Calculated properties

DFT-PBEsol gives Ga1 Ir2 Ta1 (I4/mmm) an enthalpy of formation of -0.6 eV atom⁻¹.